Computed values

Task: estimate the PBEsol result for ordered Cs2Te0.5Se0.5S2 (space group Cm) (remark: doubtful).
Answer: mean electronic relative permittivity 5.314 and long-wavelength refractive index (mean over directions) 2.305

Q: What does r²SCAN+D3(BJ) give for Ba3In2O6 (space group I4/mmm) (uniaxially strained by +2% along [110])?
A: The mean electronic relative permittivity is 4.284 and the long-wavelength refractive index (mean over directions) is 2.070.

Q: What does r²SCAN+D3(BJ) give for Bi7SbO12 (space group P1)?
A: The mean electronic relative permittivity is 5.091 and the long-wavelength refractive index (mean over directions) is 2.256.

Task: estimate the r²SCAN+D3(BJ) result for MgZnSSe (space group R3m).
Answer: mean electronic relative permittivity 4.918, long-wavelength refractive index (mean over directions) 2.218 and birefringence (extraordinary less ordinary index) -0.043

Task: estimate the r²SCAN+D3(BJ)-ATM result for MgB2Se3S (space group Cm).
Answer: mean electronic relative permittivity 5.719 and long-wavelength refractive index (mean over directions) 2.391

Task: estimate the SOGGA11 result for ordered Ba0.5Sr0.5Si4O9 (space group P312).
Answer: mean electronic relative permittivity 2.721, long-wavelength refractive index (mean over directions) 1.649 and birefringence (extraordinary less ordinary index) -0.024

Experimentally, KTaO3 (Pm-3m) has an electronic permittivity of 4.592 and a refractive index of 2.24 (cubic perovskite, single crystal, paraelectric phase).
Q: What does r²SCAN+D3(BJ) give for KTaO3 (space group Pm-3m)?
A: The mean electronic relative permittivity is 4.900, the long-wavelength refractive index (mean over directions) is 2.214 and the birefringence (extraordinary less ordinary index) is 0.000.

Task: estimate the PBEsol result for Sr2AuP (space group Fm-3m) (remark: doubtful).
Answer: mean electronic relative permittivity 22.84 and long-wavelength refractive index (mean over directions) 4.780

Task: estimate the r²SCAN+D3(BJ) result for Fr4CuBr3 (space group Cmmm).
Answer: mean electronic relative permittivity 3.018 and long-wavelength refractive index (mean over directions) 1.737

Task: estimate the SOGGA result for KNa2POS3 (space group Cm).
Answer: mean electronic relative permittivity 3.470 and long-wavelength refractive index (mean over directions) 1.863

Q: What does PBEsol give for Cu2BeSiS3Se (space group Cm) (remark: doubtful)?
A: The mean electronic relative permittivity is 7.919 and the long-wavelength refractive index (mean over directions) is 2.814.

Task: estimate the LDA result for BeCu2Cl4 (space group I-42m).
Answer: mean electronic relative permittivity 3.805, long-wavelength refractive index (mean over directions) 1.951 and birefringence (extraordinary less ordinary index) -0.019

Q: What does LDA+U give for ordered Cd0.25Zn0.75Te (space group P-4m2) (remark: doubtful)?
A: The mean electronic relative permittivity is 8.978 and the long-wavelength refractive index (mean over directions) is 2.996.

Task: estimate the SG4 result for Sr3TaN3 (space group Cmcm) (remark: doubtful).
Answer: mean electronic relative permittivity 7.669 and long-wavelength refractive index (mean over directions) 2.769

Q: What does PBEsol give for ordered BaCaZn0.5Cd0.5S3 (space group Amm2)?
A: The mean electronic relative permittivity is 5.543 and the long-wavelength refractive index (mean over directions) is 2.354.

Task: estimate the r²SCAN+D3(BJ)-ATM result for Y3Ga2InN6 (space group C2/m) (remark: doubtful).
Answer: mean electronic relative permittivity 9.265 and long-wavelength refractive index (mean over directions) 3.044

Q: What does PBEsol give for Ba5Au2O8 (space group I4/mmm) (remark: doubtful)?
A: The mean electronic relative permittivity is 4.982 and the long-wavelength refractive index (mean over directions) is 2.232.

Task: estimate the r²SCAN+D3(BJ)-ATM result for Rb2Ag2TiSe4 (space group C222).
Answer: mean electronic relative permittivity 5.059 and long-wavelength refractive index (mean over directions) 2.249

Q: What does HLE16 give for Cs4TlBr5 (space group I4) (+1% (001) biaxial strain, out-of-plane dimension fixed)?
A: The mean electronic relative permittivity is 2.231, the long-wavelength refractive index (mean over directions) is 1.494 and the birefringence (extraordinary less ordinary index) is 0.000.

Q: What does r²SCAN+D3(BJ)-ATM give for Mg6SO3Se2 (space group P1)?
A: The mean electronic relative permittivity is 3.966 and the long-wavelength refractive index (mean over directions) is 1.992.

Q: What does PBEsol give for Li2TlGaTe4 (space group I-4) (uniaxially strained by +1% along [001]) (remark: doubtful)?
A: The mean electronic relative permittivity is 9.014 and the long-wavelength refractive index (mean over directions) is 3.002.

Measurements on CdTe (F-43m) find a refractive index of 2.74 (at 1550 nm). Measurements on CdTe (phase not stated) find an electronic permittivity of 7.2 (80 K).
Task: estimate the PBEsol result for CdTe (space group R3m) (remark: doubtful).
Answer: mean electronic relative permittivity 8.906 and long-wavelength refractive index (mean over directions) 2.984

Q: What does r2SCAN give for Na2InSbI3Br3 (space group P1)?
A: The mean electronic relative permittivity is 4.946 and the long-wavelength refractive index (mean over directions) is 2.224.

Q: What does r²SCAN+D3(BJ) give for AgInGeO4 (space group I-4) (remark: doubtful)?
A: The mean electronic relative permittivity is 3.628 and the long-wavelength refractive index (mean over directions) is 1.905.

Q: What does PBEsol give for ordered Cs0.5Rb0.5NaCdO2 (space group Cm) (remark: doubtful)?
A: The mean electronic relative permittivity is 4.132 and the long-wavelength refractive index (mean over directions) is 2.033.

Task: estimate the PBEsol result for ordered BeHg0.5Zn0.5Se2 (space group Cm) (+1.8% shear deformation between [100] and [010]) (remark: doubtful).
Answer: mean electronic relative permittivity 7.860 and long-wavelength refractive index (mean over directions) 2.804

Task: estimate the r2SCAN result for Ba2BiInS5 (space group Cmc2_1).
Answer: mean electronic relative permittivity 6.140 and long-wavelength refractive index (mean over directions) 2.478

Task: estimate the PBEsol+D3(BJ) result for CaMg2CdO4 (space group Cmmm) (+3% equibiaxial strain in (001)).
Answer: mean electronic relative permittivity 4.148 and long-wavelength refractive index (mean over directions) 2.037

Q: What does PBEsol give for K2Tl3InBr6 (space group C2)?
A: The mean electronic relative permittivity is 4.434 and the long-wavelength refractive index (mean over directions) is 2.106.

Q: What does r2SCAN give for Rb2AcBiS4 (space group P2/m) (at 2 GPa)?
A: The mean electronic relative permittivity is 5.314 and the long-wavelength refractive index (mean over directions) is 2.305.

Task: estimate the EV93 result for Li2CaMgBr6 (space group R3).
Answer: mean electronic relative permittivity 3.181, long-wavelength refractive index (mean over directions) 1.784 and birefringence (extraordinary less ordinary index) 0.004

Q: What does r2SCAN give for SrCaSn2Te3S (space group Pm) (remark: doubtful: the cells may differ in a second way, such as a distortion that only some of them made, so their differences needn't come from the stated change)?
A: The mean electronic relative permittivity is 8.978.